First-principles data

## TaScSr2O6 [P4/mmm]
MACE-MPA-0 (machine-learned potential) results
C44: 69.89 GPa
Poisson's ratio ν_H in the Hill approximation: 0.258
v_L (polycrystal): 6.705 km/s
aggregate shear-wave velocity V_S: 3.830 km/s
Debye temperature from elastic wave velocities: 529.3 K

## Hg6S3SeTe2 [P3m1]
Stillinger-Weber (force field) results
C44: 16.99 GPa

## 2H-aluminum phosphide
SevenNet-0 (machine-learned potential) results
C44: 28.41 GPa

## HfSi5C6 [P3m1]
SevenNet-l3i5+D3(BJ) (machine-learned potential) results
C44: 33.81 GPa

## In3SbAs2 [P3m1]
SevenNet-0 (machine-learned potential) results
C44: 13.51 GPa
Poisson's ratio ν_H in the Hill approximation: 0.346
empirical Vickers hardness estimate: 2.029 GPa
v_L (polycrystal): 3.269 km/s
aggregate shear-wave velocity V_S: 1.586 km/s
Debye temperature from elastic wave velocities: 167.3 K

## Ba2Te3 [I41md]
DFT-PBE results
C44: 4.95 GPa
Poisson's ratio ν_H in the Hill approximation: 0.333
v_L (polycrystal): 2.581 km/s
aggregate shear-wave velocity V_S: 1.292 km/s
Debye temperature from elastic wave velocities: 126.3 K

## InY2N3 [I4/mmm]
PET-OMAD-S (machine-learned potential) results
C44: 102.6 GPa
Poisson's ratio ν_H in the Hill approximation: 0.231
v_L (polycrystal): 6.644 km/s
aggregate shear-wave velocity V_S: 3.929 km/s
Debye temperature from elastic wave velocities: 540.4 K

## MoZr2C2N [P3m1]
PET-OMAD-S (machine-learned potential) results
C44: 177.6 GPa
Poisson's ratio ν_H in the Hill approximation: 0.258
v_L (polycrystal): 7.723 km/s
aggregate shear-wave velocity V_S: 4.408 km/s
Debye temperature from elastic wave velocities: 645.4 K

## Ga6N3AsP2 [P31m]
PET-OMat-S (machine-learned potential) results
C44: 41.76 GPa

## antiperovskite NiFe3N
DFT-PBEsol results
C44: 61.18 GPa
largest on-site spin moment: 2.247 μB
Poisson's ratio ν_H in the Hill approximation: 0.293
v_L (polycrystal): 5.720 km/s
aggregate shear-wave velocity V_S: 3.095 km/s
Debye temperature from elastic wave velocities: 473.2 K

## CoMnB2 [I-4m2]
SevenNet-l3i5 (machine-learned potential) results
C44: 92.04 GPa

## Al9WTi2 [P4/mmm]
PET-OMat-S (machine-learned potential) results
C44: 75.69 GPa

## PdIrMn2 [P4/mmm]
PET-OMat-S (machine-learned potential) results
remark: not the ground state
C44: 92.42 GPa
Poisson's ratio ν_H in the Hill approximation: 0.305
v_L (polycrystal): 4.367 km/s
aggregate shear-wave velocity V_S: 2.315 km/s
Debye temperature from elastic wave velocities: 314.7 K

## Nb2MnCoSb2 [R3m]
SevenNet-0 (machine-learned potential) results
C44: 46.84 GPa
Poisson's ratio ν_H in the Hill approximation: 0.399
v_L (polycrystal): 4.826 km/s
aggregate shear-wave velocity V_S: 1.977 km/s
Debye temperature from elastic wave velocities: 254.7 K

## Cu3Au-type Zn3Ti
DFT-PBEsol results
C44: 85.50 GPa
Poisson's ratio ν_H in the Hill approximation: 0.315
v_L (polycrystal): 5.044 km/s
aggregate shear-wave velocity V_S: 2.622 km/s
Debye temperature from elastic wave velocities: 359.6 K

## Ni3IrSi4 [R3]
PET-OMat-S (machine-learned potential) results
C44: 55.56 GPa